Computed values

| formula | space group | case | method | result |
|---|---|---|---|---|
| kesterite-type Cu2ZnSnS4 | - | neutral missing Sn atom, 32-atom cell, chemical potentials of the pure elements | PBEsol | defect formation energy 3.26 eV |
| FeCo3 | No. 47 | (110) face, 6.0 Å thick | PBEsol | mean distance to the nearest neighbour 2.425 Å; distance between the film's outermost nuclei 4.087 Å; shortest distance between two atoms 2.404 Å |